Compound & System & Functional & Remark & Result \\
\hline
bare m-HfO2(-111) surface & one impact of a neutral 25 eV Br atom, incident along the normal, aimed at a point 0.1 Å from the highest Hf atom, on a line that passes 1.69 Å from O at the top and 0.10 Å from Hf 0.9 Å below the top, slab at 0 K, depths below the host's highest atom, negative above it & r2SCAN molecular dynamics & the total energy wasn't well conserved; one trajectory, not a mean & rise in potential energy 551.4 fs into the simulation 7.43 eV \\
HF-modified H-Si(111) (originally one H on each top Si, 1.7 HF/nm² added) & recoil ejection of Si(SiH)F2 from the surface, kick along the outward normal to the group Si(SiH)F2 as a whole, which has 3 Si-Si bonds to the surface and whose Si lies 2.98 Å below the highest atom, 1.15 nm² cell at 0 K, one trajectory after a recoil of 24.88 eV & r2SCAN molecular dynamics & - & rise in potential energy 7.59 fs into the simulation 0.89 eV; rise in potential energy 15.17 fs into the simulation 2.75 eV; rise in potential energy 22.83 fs into the simulation 4.60 eV; rise in potential energy 30.54 fs into the simulation 6.20 eV; rise in potential energy 39.55 fs into the simulation 7.29 eV; rise in potential energy 48.66 fs into the simulation 8.24 eV \\